Calculated properties

Task: estimate the optB88-vdW//rev-vdW-DF2 result for CH₃OH on Ir(211) with 1.6 hfac nm⁻² preadsorbed (1.82 nm² cell, hfac: hexafluoroacetylacetonate) (remark: the same calculation in rev-vdW-DF2 missed its lab check on clean surfaces).
Answer: adsorption energy ΔE_ads (exothermic negative) -1.54 eV

Q: What does rev-vdW-DF2 give for Hf(NMe2)4 adsorbed on bare Ru(10-10) (coverage 1.09 per nm², intact) (remark: the same calculation in r2SCAN+rVV10 missed its lab check)?
A: The adsorbate binding energy Eb (more negative = stronger binding) is -4.13 eV.

Q: What does optB88-vdW//rev-vdW-DF2 give for N2 adsorbed on Al-terminated NiAl(100) (remark: the same calculation in rev-vdW-DF2 missed its lab check)?
A: The adsorption energy ΔE_ads (exothermic negative) is -1.08 eV and the formation energy relative to NH₃(g) and H₂(g) is 0.47 eV.

Q: What does r2SCAN+rVV10//rev-vdW-DF2 give for MoO2(acac)2 adsorbed on Mo(110) precovered with 1.1 acac per nm² (1.75 nm² cell, acac: acetylacetonate) (remark: the same calculation in rev-vdW-DF2 missed its lab check on clean surfaces; the program warned about an electronic state; the search may have missed a lower arrangement of the layer)?
A: The adsorption energy ΔE_ads (exothermic negative) is -6.91 eV.

Task: estimate the HSE06-D3//r2SCAN+rVV10 result for Sn(NMe2)4 adsorbed on a free monolayer of WS2 (undissociated, 0.72 molecules/nm²) (remark: not checked against measurements).
Answer: adsorbate binding energy Eb (more negative = stronger binding) -1.10 eV

Task: estimate the RPBE-D3//r2SCAN+rVV10 result for AlEt3 adsorbed on bare In0.5Ga0.5As(110) (undissociated, 0.69 molecules/nm²) (remark: the same calculation in r2SCAN+rVV10 missed its lab check; the alloy is an ordered stand-in; counts from the monomer, though the vapour can be largely dimers).
Answer: adsorbate binding energy Eb (more negative = stronger binding) -1.24 eV

Q: What does r2SCAN+rVV10//rev-vdW-DF2 give for adsorbed SiI₂ on the Si-terminated (10-12) surface of NbSi₂ at a preadsorbed Si coverage of 15.6 atoms nm⁻² (A = 1.53 nm²) (remark: the same calculation in rev-vdW-DF2 missed its lab check on clean surfaces; the surface itself rearranges; the layer rearranges into a lower form than its reference; an adsorbed state may be short-lived; the layer has a lower arrangement that the search missed; the layer is metastable)?
A: The adsorption energy ΔE_ads (exothermic negative) is -2.89 eV.

Q: What does HSE06-D3//r2SCAN+rVV10 give for TiF4 adsorbed on bare monoclinic HfO2(-111) (coverage 0.76 per nm², intact) (remark: not checked against measurements)?
A: The adsorbate binding energy Eb (more negative = stronger binding) is -2.98 eV.

Task: estimate the HSE06-D3//r2SCAN+rVV10 result for SiH2I2 adsorbed on bare rutile TiO2(110) (coverage 0.87 per nm², intact) (remark: not checked against measurements; depends on the slab's thickness; at best metastable, as a reacted form is lower in r2SCAN+rVV10).
Answer: adsorbate binding energy Eb (more negative = stronger binding) -1.27 eV

Task: estimate the RPBE//rev-vdW-DF2 result for Si₂Cl₆ on Ni-terminated δ-Ni₂Si(100) (b < a < c setting) with 13.4 Si nm⁻² preadsorbed (A = 1.05 nm²) (remark: the same calculation in rev-vdW-DF2 missed its lab check on clean surfaces).
Answer: adsorption energy ΔE_ads (exothermic negative) 0.43 eV

Q: What does r2SCAN+rVV10//rev-vdW-DF2 give for Si₂H₆* on Ni/Si-terminated NiSi(111) bearing 1.9 pre-adsorbed N,N′-dimethylacetamidinate (Me-amd) ligands per nm² (1.54 nm² cell, Me-amd: N,N'-dimethylacetamidinate) (remark: the same calculation in rev-vdW-DF2 missed its lab check on clean surfaces; an adsorbed state may be short-lived; the search may have missed a lower arrangement of the layer)?
A: The adsorption energy ΔE_ads (exothermic negative) is -0.52 eV.

Task: estimate the r2SCAN+rVV10//rev-vdW-DF2 result for SiCl₂* on Mo₃Si(110) (Si-terminated) with 4.4 Cl per nm² pre-adsorbed (A = 1.35 nm²) (remark: the same calculation in rev-vdW-DF2 missed its lab check on clean surfaces).
Answer: adsorption energy ΔE_ads (exothermic negative) -2.90 eV and change in adsorption energy relative to the clean surface (positive = weaker binding) -0.23 eV

Q: What does optB88-vdW//rev-vdW-DF2 give for Ru(Me-amd)2(CO)2 adsorbed on Ru/Si-terminated CsCl-type RuSi(110) (Me-amd: N,N'-dimethylacetamidinate) (remark: the same calculation in rev-vdW-DF2 missed its lab check)?
A: The adsorption energy ΔE_ads (exothermic negative) is -1.38 eV.

Task: estimate the rev-vdW-DF2//r2SCAN+rVV10 result for SiMe3Cl adsorbed on InP(100)-(2×2), ending in P dimers with one H each (undissociated, 0.72 molecules/nm²) (remark: not checked against measurements).
Answer: adsorbate binding energy Eb (more negative = stronger binding) -0.50 eV

Task: estimate the optB88-vdW//rev-vdW-DF2 result for I(ads) on WSi₂(112) (tetragonal, Si termination, Si precoverage 14.5 nm⁻²) (A = 1.24 nm²) (remark: the same calculation in rev-vdW-DF2 missed its lab check on clean surfaces; the search may have missed a lower arrangement of the layer).
Answer: adsorption energy ΔE_ads (exothermic negative) -2.80 eV and change in adsorption energy relative to the clean surface (positive = weaker binding) -0.04 eV

Task: estimate the RPBE//rev-vdW-DF2 result for C2H2 adsorbed on Al-terminated Ni2Al3(10-11) (remark: the same calculation in rev-vdW-DF2 missed its lab check).
Answer: adsorption energy ΔE_ads (exothermic negative) -2.28 eV and formation energy relative to CH₄(g) and H₂(g) 2.26 eV

Q: What does r2SCAN+rVV10//rev-vdW-DF2 give for Al(CH3)3 adsorbed on Al/Cu-terminated η2-CuAl(001) (axes b < c < a) (remark: the same calculation in rev-vdW-DF2 missed its lab check)?
A: The adsorption energy ΔE_ads (exothermic negative) is -1.51 eV and the formation energy E_f with respect to solid aluminum and gaseous CH₄ and H₂ is 0.66 eV.

Task: estimate the rev-vdW-DF2 result for AlCl₃* on Al₃Ta(110) (Al-terminated) with 15.1 F per nm² pre-adsorbed (A = 1.4 nm²) (remark: this method missed its lab check on clean surfaces; the surface itself rearranges; the layer rearranges into a lower form than its reference; it may split as it lands; the search may have missed a lower arrangement of the layer; may include a further rebuilding of the surface).
Answer: adsorption energy ΔE_ads (exothermic negative) -1.44 eV

Q: What does ωB97M-V//r2SCAN+rVV10 give for MoO₂Cl₂ on bare Si(111)-(2×2) featuring adatoms and rest atoms (undissociated, 0.65 molecules/nm²) (remark: the same calculation in r2SCAN+rVV10 missed its lab check; not fully relaxed; at best metastable, as a reacted form is lower in r2SCAN+rVV10)?
A: The adsorbate binding energy Eb (more negative = stronger binding) is -3.73 eV.

Q: What does r2SCAN+rVV10//rev-vdW-DF2 give for Al(CH3)3 adsorbed on Rh(211) precovered with 7.5 CH3 per nm² (1.07 nm² cell) (remark: the same calculation in rev-vdW-DF2 missed its lab check on clean surfaces; an adsorbed state may be short-lived; it may split as it lands; the slab's lower magnetic state isn't used)?
A: The adsorption energy ΔE_ads (exothermic negative) is -0.56 eV.

Q: What does RPBE//rev-vdW-DF2 give for Si₃H₈/PtSi(011) (b < a < c setting, Si-terminated) with 5.1 F/nm² preadsorbed (A = 1.58 nm²) (remark: the same calculation in rev-vdW-DF2 missed its lab check on clean surfaces; it may split as it lands)?
A: The adsorption energy ΔE_ads (exothermic negative) is 0.53 eV and the change in adsorption energy relative to the clean surface (positive = weaker binding) is 0.23 eV.

Q: What does HSE06-D3//r2SCAN+rVV10 give for GaMe3 adsorbed on bare α-Al2O3(1-102) (undissociated, 0.82 molecules/nm²) (remark: not checked against measurements)?
A: The adsorbate binding energy Eb (more negative = stronger binding) is -1.95 eV.

Task: estimate the r2SCAN+rVV10 result for SiMe4 adsorbed on GaN(0001), with NH2 on three in four of the top Ga atoms and NH3 on the rest (undissociated, 0.95 molecules/nm²) (remark: not checked against measurements; the slab has an unscreened polarization field).
Answer: adsorbate binding energy Eb (more negative = stronger binding) -0.35 eV

Task: estimate the r2SCAN+rVV10//rev-vdW-DF2 result for Al(N(CH3)2)3 adsorbed on Al/Sc-terminated Al3Sc(111) precovered with 10.3 Sc per nm² (A = 2.03 nm²) (remark: the same calculation in rev-vdW-DF2 missed its lab check on clean surfaces; the surface itself rearranges; may include the slab's own magnetism).
Answer: adsorption energy ΔE_ads (exothermic negative) -4.16 eV and change in adsorption energy relative to the clean surface (positive = weaker binding) -2.03 eV